Computed values

α-cristobalite SiO2(101) surface with 4.9 single silanol groups per nm², C atom (in C12H14Y; bonded to 3 C and Y; one of 2 alike) of the adsorbed product of the step O-H* + Y(MeCp)3 → O-Y(MeCp)2* + MeCpH, coverage 0.61 × 10¹⁴ cm⁻² by HSE06 ΔSCF on r2SCAN+rVV10 geometries (remark: its lab check passed, but had no case like this; the product may have lower forms) → core-level C 1s binding energy (from the vacuum level of the adsorbate-free surface, calibrated to one measured line) 289.53 eV
the reaction 2 NiCp2(g) + 3/2 [AlCl3]2(g) + 13/2 H2(g) → Ni2Al3(s) + 4 CpH(g) + 9 HCl(g) by r2SCAN+rVV10//rev-vdW-DF2 (remark: this method missed its lab check, putting depositions too far uphill) → electronic reaction energy 7.30 eV, reaction free energy with each gas at 1 bar (200 °C) 5.22 eV, reaction free energy with each gas at 1 bar (300 °C) 4.73 eV, reaction free energy with each gas at 1 bar (400 °C) 4.27 eV
Si(100)-(2×1), with one H on each dimer atom, etch step (*Si)2(*SiH)Si• + SF4(g) → (*Si)2(*SiH)SiF + SF3(g) (the dangling bond taking F from SF4), 1.18 nm² cell by rev-vdW-DF2//r2SCAN+rVV10 (remark: r2SCAN+rVV10 missed its lab check on barriers; semilocal DFT tends to lower or remove radicals' barriers) → activation barrier (from the adsorbed state) 0.32 eV, transition-state energy (relative to the separated reactants) -0.27 eV, reverse barrier (from the adsorbed products) 1.78 eV
monoclinic zirconium oxide (P21/c), Ge_Zr–Nb_Zr center, charge-state-specific ground-state geometry by DD-r2SCAN (remark: not checked against measurements) → lowest principal value of the elastic dipole (positive if it expands the crystal) (charge +1, Fermi level at the valence band top) -22.4 eV, middle principal value of the elastic dipole (positive if it expands the crystal) (charge +1, Fermi level at the valence band top) -13.4 eV, highest principal value of the elastic dipole (positive if it expands the crystal) (charge +1, Fermi level at the valence band top) -2.5 eV
beta-trisilicon tetranitride, C_N–C_Si center, charge-state-specific ground-state geometry by r2SCAN meta-GGA (remark: not checked against measurements) → lowest principal value of the elastic dipole (positive if it expands the crystal) (charge -1, Fermi level at the valence band top) -11.0 eV, middle principal value of the elastic dipole (positive if it expands the crystal) (charge -1, Fermi level at the valence band top) -3.1 eV, highest principal value of the elastic dipole (positive if it expands the crystal) (charge -1, Fermi level at the valence band top) 6.6 eV
lattice diffusion of O in Cu by r2SCAN+rVV10 (remark: the same calculation in r2SCAN missed its lab check) → migration barrier of the interstitial O 0.63 eV
interstitial O near the a-SiO2/a-InGaZnO4 interface, 1.8 Å into the amorphous InGaZnO4 from interface 1, bonded to 1 In + 1 Si + 1 Zn at charge +2, bonded to 1 In + 1 Si + 1 Zn at charge -2 by HSE06 hybrid DFT (remark: one site in one model; shallow levels aren't counted; includes a wider rearrangement of the stack; the defect moves or rebonds away from this site; its depth differs with its charge) → stable charge with the Fermi level at the VBM of amorphous InGaZnO4 2 e, stable charge with the Fermi level at the CBM of amorphous InGaZnO4 -2 e
Cl-terminated Si0.5Ge0.5(100)-(2×1) (one Cl per dimer atom), C atom (in C4H10Al; bonded to 2 H, C and Al; one of 2 alike) of reacted AlEt3 (split into C4H10AlCl (with Cl from the slab, with no bond to the surface) and C2H5 (on Si)), coverage 0.82 × 10¹⁴ cm⁻² by r2SCAN ΔSCF on r2SCAN+rVV10 geometries (remark: its lab check passed, but had no case like this; one random arrangement of the alloy; other products may be lower) → core-level C 1s binding energy (from the vacuum level of the adsorbate-free surface, calibrated to one measured line) 288.35 eV
germanium (Ge), B_Ge–Bi_Ge center, at the measured lattice, charge 0, C3v symmetry, local vibrational mode: the 2nd highest of 2 by r2SCAN meta-GGA → share of the mode's kinetic energy (on the defect's B) 0.95, angle of the motion from a ⟨111⟩ direction (for the defect's B) 0 degrees
reaction Rh(EtCp)(chd)* → Rh(chd)* + (EtCp)* on Rh(100), chd: 1,3-cyclohexadiene by optB88-vdW//rev-vdW-DF2 (remark: the same calculation in rev-vdW-DF2 missed its lab check; the path may rise further; only an estimate, as no saddle converged) → activation barrier from the adsorbed reactant 0.17 eV, energy of the transition state relative to the gas-phase reactant -1.69 eV
gas-phase ligand exchange Ir(EtCp)(cod) + AlH3 → IrH(cod) + AlH2(EtCp), cod: 1,5-cyclooctadiene by transition-state theory with Eckart tunneling on PW6B95-D3(BJ)//ωB97X-D3(BJ) (remark: not checked against measurements; in ωB97M-V at 300 °C it's limited by the products' separation, so only an upper bound; one step's saddle wasn't found in DFT) → log10 of the rate constant in cm³ molecule⁻¹ s⁻¹ (100 °C, high-pressure limit) -25.8, log10 of the rate constant in cm³ molecule⁻¹ s⁻¹ (200 °C, high-pressure limit) -21.7, log10 of the rate constant in cm³ molecule⁻¹ s⁻¹ (300 °C, high-pressure limit) -18.9, log10 of the rate constant in cm³ molecule⁻¹ s⁻¹ (400 °C, high-pressure limit) -17.1
niobium diboride (NbB2) (P6/mmm), Li_Nb by RPBE on r2SCAN geometries (remark: not checked against measurements) → solution energy (against bulk Li and bulk Nb) 0.24 eV